Computed values

formula & space group & system & functional & remark & result & observed \\
\hline
D019 Mn3Ge & - & dilute Sn dopant & r2SCAN & it replaces Ge; with a chemical potential of -0.48 eV for the replaced atom & heat of solution with respect to the pure elemental solute 0.19 eV & - \\
NbLaCa2O6 & Pc, No. 7 & Ca_{La} & r2SCAN with HSE06 band edges & - & free-to-bound emission linewidth at 300 K (electron capture in charge state 0) 0.74 eV & - \\
InBiSe3 & R3m, No. 160 & - & r2SCAN+rVV10 & - & layer thickness between outermost atomic planes 6.68 Å; layer strain upon isolation from the bulk -0.2 %; interlayer spacing in the crystal 9.58 Å; shortest interatomic distance between layers 3.74 Å & - \\
monoclinic zirconium(IV) oxide & P2_1/c, No. 14 & (Cl_{O}–N_{O}) defect complex & PBE0 & at or just beyond a band edge in HSE06 & (-1/-2) level relative to the valence band maximum 5.63 eV; (-1/-2) level's depth below the conduction band minimum 0.34 eV & - \\
hematite (diiron trioxide) & - & - & r2SCAN+U & - & hull distance 0.0 meV per atom; mass density 5.23 g/cm³ & density = 5.3 g/cm³ (haematite, specific gravity) \\
Ga2SrAs2 & P2/m, No. 10 & Se_{As}, Wyckoff position 2n (0.26, 0.5, 0.53) & r2SCAN with HSE06 band edges & - & (+1/0) level relative to the valence band maximum 0.82 eV; (+1/0) level's depth below the conduction band minimum 0.01 eV & - \\
Ga2Na2GeO6 & C2/m, No. 12 & H_{i}, at the chemical potential limit most favorable to the defect & r2SCAN with HSE06 band edges & further charges may be stable & formation energy at the VBM for charge state +1 -2.07 eV; formation energy at the VBM for charge state -1 7.72 eV & - \\
Nb2BaN4 & Cc, No. 9 & (010) surface, terminated by N over Nb & r2SCAN & - & N surface-atom displacement along the outward normal, referenced to the slab center -0.45 Å & - \\
CdCsAsSe3 & P2_1/c, No. 14 & V_{Se}, 4e site (0.21, 0.11, 0.47) & r2SCAN+rVV10 with HSE06 band edges & further charges may be stable & free-to-bound emission linewidth at 300 K (electron capture in charge state +1) 0.46 eV & - \\
LaY2TaO7 & Cmcm & (110) surface, ending in half a plane of O over 3 O, from the bulk band edges & HSE06 & - & VBM depth below vacuum 7.91 eV & - \\
Ga2Zn3CdAg2S8 & P1, No. 1 & (010) surface, terminated by CdZnS2 over GaS, from the bulk band edges & HSE06 & - & VBM depth below vacuum 6.65 eV & - \\
MoLa2O6 & I-42m, No. 121 & (101) surface, terminated by La over O & r2SCAN & - & E_surf 0.62 J/m2 & - \\